- a-Si₃N₄ surface bearing 4.3 NH₂ groups and 4.3 NH groups per nm², reaction N-[C3H7Cl2Si]* + HfCl4 → N-HfCl3* + [C3H7Cl2Si]Cl at a full inhibitor layer of trichloro(propyl)silane (bound by Si(nPr)Cl3 + H* → SiC3H7Cl2* + HCl; 2.6 per nm²), less one molecule per cell,, 1.16 nm² surface unit cell: ωB97M-V//r²SCAN+rVV10 (remark: not checked against measurements; its edge-sharing tetrahedra may be unusually reactive; one patch of a glass that a learned potential made; the slab has a lower form) reaction energy (from the separated reactants to the adsorbed products) -0.45 eV, reaction energy (from the separated reactants to the separated products) 0.37 eV
- freestanding (001)-oriented monoclinic ZrO₂ (P21/c) thin film with a thickness of 6 cation layers, 1 HF(ads) per side per cell, cell area 27 Å²: r²SCAN+rVV10 (remark: the same calculation in HSE06 missed its lab check; sensitive to the arrangement of H; the k-mesh can miss a band edge) ionisation energy (from the bulk band edge, mean of both faces) 7.80 eV
- α-Al₂O₃, missing oxygen atom, charge +1, spin 1/2, about C2 symmetry, nucleus: O with 4 Al at 1.87 to 1.96 Å, 3.25 Å from the atom with the most spin, mean of 2 alike: HSE06 hybrid DFT isotropic ¹⁷O hyperfine coupling a -24.0 MHz, axial ¹⁷O hyperfine coupling b (A∥ = a + 2b) -4.61 MHz, quadrupole coupling eQVzz/h of ¹⁷O 2.66 MHz, field-gradient asymmetry η 0.36, net spin on the atom (in its Voronoi cell) 0.038 electrons, net s spin on the atom (in its PAW sphere) 0.003 electrons
- bare CoSi2(111), ending in a Si-Co-Si trilayer, surface Co atom (bonded to 6 Si, and to Cl and Ta of the adsorbate; 0.5 Å below the adsorbate-free surface's top heavy atom) beside reacted TaCl5 (split into Cl3Ta (on Co and Si), Cl (on Si) and Cl (on Co and Si)), coverage 0.91 per nm²: PBEsol ΔSCF on r²SCAN+rVV10 geometries (remark: its lab check passed, but had no case like this; its calibration, in a metal, may not carry over; other products may be lower) core-level Co 2p3/2 binding energy (from the Fermi level, calibrated to one measured line) 778.33 eV
- melt-quenched amorphous InGaZnO₄ (quench rate 270 K/ps), O atom (bonded to 3 In; to 3 In and 1 Zn without the defect; 3.18 Å from the defect) at interstitial H (charge -1; as a hydroxyl; nearest metals Ga at 2.5 Å, In at 2.7 Å, Zn at 3.0 Å, In at 3.4 Å and In at 3.5 Å): r2SCAN meta-GGA (remark: not checked against measurements; a learned potential made the glass; it may ionize in a larger cell; metals trap two of the electrons, and in HSE06 such forms are almost never as stable as charge +1; without the cell's charged background, about 0.2 eV higher per unit of positive charge; with the core hole its sign may differ) initial-state O 1s binding-energy shift (relative to its element's mean in the defect-free film) -0.55 eV, initial-state O 1s binding-energy shift (relative to the same atom without the defect) -0.85 eV
- gas-phase dissociation IrCp(CO)(PF3) → IrCp(PF3) + CO: r²SCAN-D4//ωB97X-D3(BJ) (remark: not checked against measurements; a ground state's spin is unsure) bond dissociation energy at 0 K 3.24 eV
- H interstitial in amorphous In-Zn-O (In:Zn = 1:5), 150-atom model no. 2, E_F = E_CBM, chemical potential from ½H₂: r2SCAN meta-GGA (remark: a learned potential made the glass; not checked against measurements; the trap may ionise in a larger cell) formation energy at the most stable site (charge -1, as a hydroxyl beside two trapped electrons) 1.31 eV
- H-terminated Si(111) (one H per surface Si atom), etch step (*Si)SiHCl2 → *SiH + SiCl2(g) (SiCl2 leaving), 1.15 nm² supercell: r²SCAN+rVV10 (remark: not checked against measurements) reaction energy (to the adsorbed products, before desorption) 1.64 eV
- hydroxylated monoclinic HfO₂(1̄11) surface (2.3 terminal OH/nm², 2.3 bridging OH/nm²), O atom (in C6H18HfN3O3; bonded to H and O; donating an H bond to O) of the adsorbed product of the step O-Hf(NMe2)3* + O3 → O-Hf(NMe2)2(NMeCH2-OOOH)* (earlier: Hf(NMe2)4 binds at O-H and loses NMe2 as HNMe2), adsorbed at a surface density of 0.76 × 10¹⁴ per cm²: r²SCAN on r²SCAN+rVV10 geometries (remark: the product may have lower forms) Bader charge of O (ground state) -0.59 e
- MoCl₄* + Si(CH₃)₃* → MoCl₃* + SiCl(CH₃)₃* on Mo(110): rev-vdW-DF2 (remark: this method puts whole depositions too far uphill) reaction energy (each species adsorbed separately) 1.86 eV
- 4H-SiC (P63mc), P on Si's site next to interstitial H, on the hexagonal site of Si, net spin 1 μB at charge +1 and 0 μB at charge 0, in a metastable form at charge +1: HSE06 hybrid DFT (remark: one charge is never the lowest (negative U); such values missed their lab check) relaxation energy (charge +1, from the geometry of charge 0) 0.76 eV, Huang Rhys factor (charge +1, from the geometry of charge 0) 12, effective phonon energy (charge +1, along the +1/0 configuration coordinate) 59 meV, relaxation energy (charge 0, from the geometry of charge +1) 0.81 eV, Huang Rhys factor (charge 0, from the geometry of charge +1) 11, effective phonon energy (charge 0, along the +1/0 configuration coordinate) 72 meV
- elementary step CH₂CHCHCH* + * → CHCHCHCH* + H* on θ-CuAl₂(001) with Al termination: harmonic transition-state theory on rev-vdW-DF2 (remark: this method missed its lab check on barriers) log10 of the forward rate constant in s⁻¹ (200 °C) 0.5, log10 of the forward rate constant in s⁻¹ (300 °C) 2.8, log10 of the forward rate constant in s⁻¹ (400 °C) 4.4, log10 of the backward rate constant in s⁻¹ (300 °C, per site at unit coverages) 7.3
- surface reaction Ir(CH₂CHCH₂)₃* → Ir(CH₂CHCH₂)₂(CH₂CHCH)* + H* on the Si-terminated IrSi(011) surface (axes b < a < c): harmonic transition-state theory on optB88-vdW//rev-vdW-DF2 (remark: the same calculation in rev-vdW-DF2 missed its lab check on barriers) log10 of the forward rate constant in s⁻¹ (200 °C) 2.5, log10 of the forward rate constant in s⁻¹ (300 °C) 4.4, log10 of the forward rate constant in s⁻¹ (400 °C) 5.7, log10 of the backward rate constant in s⁻¹ (300 °C, per site at unit coverages) -3.3, log10 of the reaction probability per collision from the gas (300 °C) 0.0
- In-doped polar orthorhombic ZrO₂ (Pca2₁) with In on 6.25% of cation sites and charge-compensating vacancies on 1.56% of O sites, (001) layer strained biaxially by 0%, random alloy modelled by a single Zr₃₀In₂O₆₃ SQS, no domain walls, long axis as 1 and polarization direction as 3, fluorite taken as the nonpolar reference: r²SCAN+rVV10 (remark: not checked against measurements) piezoelectric constant e33 -1.36 C/m², piezoelectric constant e31 -1.42 C/m², piezoelectric constant e32 -1.61 C/m², piezoelectric constant e15 -0.15 C/m², piezoelectric constant e24 0.70 C/m²
- the gas-phase abstraction CrO2Cl2 + H → CrO2Cl + HCl: PW6B95-D3(BJ)//ωB97X-D3(BJ) (remark: the same calculation in ωB97M-V missed its lab check on transition metals' reaction enthalpies) reaction enthalpy at 298 K -155.2 kJ/mol
- monoclinic As2Se3 (P21/c), Cu on As's site, on the 4e site with 3 Se neighbours at a mean 2.43 Å: HSE06 hybrid DFT (remark: less sure for a partly filled d or f shell; this method missed its lab check) transition level above valence band (+2/-1) 0.60 eV, transition level below conduction band (+2/-1) 1.45 eV, transition level above valence band (-1/-2) 1.38 eV, transition level below conduction band (-1/-2) 0.68 eV